According to PBEsol ΔSCF on r2SCAN+rVV10 geometries, an O atom (in C6H19GaHfN3O2; bonded to H and Ga; accepting an H bond from O) of the adsorbed product of the step Ga-O-H* + Hf(NMe2)4 → Ga-O-Hf(NMe2)3* + HNMe2 (earlier: GaMe3 binds at O-H and loses Me as CH4, then H2O replaces the grafted group's Me with OH, releasing CH4 (twice)) on (101) surface of α-cristobalite SiO2 with a single-silanol density of 4.9 nm⁻² (coverage = 0.61/nm2) (remark: its lab check passed, but had no case like this; the product may have lower forms) has an O 1s core ionization energy (relative to the vacuum level of the surface with no adsorbate, calibrated using one experimental peak) of 537.97 eV and an O 1s core-level shift with respect to the substrate line of 0.03 eV.